DFT results

Crystal & Symmetry & System & Theory & Remark & Result & measured \\
\hline
baddeleyite-type NbNO & P21/c & - & r2SCAN+rVV10 & doubtful & hole mass (harmonic mean over directions) 1.260 m_e & - \\
MoWSe3Te & Imm2 & - & PBE+D3(BJ) & doubtful & hole mass (harmonic mean over directions) 1.058 m_e & - \\
ZnCdCs2O3 & Pc & - & DFT-PBEsol & - & hole mass (harmonic mean over directions) 1.686 m_e & - \\
MoWSeTe3 & P3m1 & under biaxial strain of +0.5% in the (0001) plane & DFT (LDA) & - & hole mass (harmonic mean over directions) 1.285 m_e & - \\
ZnMg2O3 & P-6m2 & under biaxial strain of +1% in the (0001) plane & DFT (r2SCAN) & - & hole mass (harmonic mean over directions) 1.895 m_e; energy relative to the unstrained cell 1.666 meV/atom; mean in-plane stress, positive in tension 2.447 GPa & - \\
magnesium titanate & R3m & - & PBEsol+U & - & hole mass (harmonic mean over directions) 1.460 m_e & - \\
Ni2Ti2N3F3 & R3 & +1% biaxial strain in the (0001) plane & DFT-PBE & doubtful: the gap is so narrow that the bands may be inverted & hole mass (harmonic mean over directions) 3.143 m_e & - \\
BiLaBaCl8 & C2 & under uniaxial strain of +2% in the [010] direction & DFT-PBEsol & - & hole mass (harmonic mean over directions) 1.680 m_e; energy relative to the unstrained cell 1.977 meV/atom; uniaxial stress, positive in tension 1.280 GPa & - \\
ferric titanate & Cmc2_1 & under uniaxial strain of -1.5% in the [100] direction & DFT-PBE & - & hole mass (harmonic mean over directions) 1.359 m_e; largest spin moment on one atom 3.869 μB; energy relative to the unstrained cell 1.255 meV/atom; uniaxial stress, positive in tension -2.230 GPa & - \\
SnGeO3 & R32 & - & PBE+D3 & - & hole mass (harmonic mean over directions) 0.520 m_e & - \\
SnC7 & P-43m & at the lattice parameters of GeC7 & DFT (LDA) & - & hole mass (harmonic mean over directions) 0.381 m_e & - \\
BaPbZrSnO6 & Pmm2 & - & DFT (r2SCAN) & - & hole mass (harmonic mean over directions) 0.717 m_e & - \\
AlGaS3 & Pmn2_1 & - & DFT (r2SCAN) & - & hole mass (harmonic mean over directions) 1.149 m_e & - \\
HfAl2BaO6 & P4/mmm & - & LAK & - & hole mass (harmonic mean over directions) 2.224 m_e & - \\
Sr2GeMnO6 & P-3m1 & - & DFT (r2SCAN) & not the ground state & hole mass (harmonic mean over directions) 1.635 m_e; largest spin moment on one atom 2.492 μB & - \\
sulfuric acid & P2_12_12_1 & - & rev-vdW-DF2 & doubtful & hole mass (harmonic mean over directions) 5.133 m_e & - \\
GaInSc2Cd2O8 & C2/m & under biaxial strain of -3% in the (010) plane & WC & doubtful & hole mass (harmonic mean over directions) 1.384 m_e & - \\
titanium dioxide-II & Pbcn & under biaxial strain of -1% in the (100) plane & DFT (LDA) & - & hole mass (harmonic mean over directions) 2.183 m_e; energy relative to the unstrained cell 2.065 meV/atom; mean in-plane stress, positive in tension -3.060 GPa & unstrained TiO2 (anatase, I41/amd): hole mass = 0.8 m_e \\
In3GaZn2O8 & Cm & - & DFT-PBE & doubtful & hole mass (harmonic mean over directions) 0.846 m_e & - \\
ordered AlP0.5As0.5 & R3m & under uniaxial strain of +1.5% in the [0001] direction & r2SCAN+D4 & - & hole mass (harmonic mean over directions) 0.308 m_e; energy relative to the unstrained cell 2.256 meV/atom; uniaxial stress, positive in tension 2.283 GPa & - \\
Y3ScAl2N6 & Pmmm & - & DFT (r2SCAN) & - & hole mass (harmonic mean over directions) 0.361 m_e & - \\
AlGaO3 & Cm & under biaxial strain of +2% in the (001) plane & PBE+D3(BJ) & doubtful & hole mass (harmonic mean over directions) 4.625 m_e & - \\
In2Zn2MgO6 & R3m & under biaxial strain of +0.8% in the (0001) plane & TPSS & doubtful & hole mass (harmonic mean over directions) 1.401 m_e & - \\
AlH3 & R-3c & -2% uniaxial strain along [0001] & DFT (r2SCAN) & doubtful & hole mass (harmonic mean over directions) 1.512 m_e & - \\